Simulation summary

## Sc3Co2Pd in P4/mmm
PBEsol results
remark: without LO-TO splitting
ω<sub>max</sub>(Γ): 291 cm⁻¹

## Co<sub>2</sub>Cu<sub>2</sub>Al in R-3m, no. 166
EAM (force field) results
lowest ω<sub>opt</sub>(Γ) (< 0 if imaginary): 55.76 cm⁻¹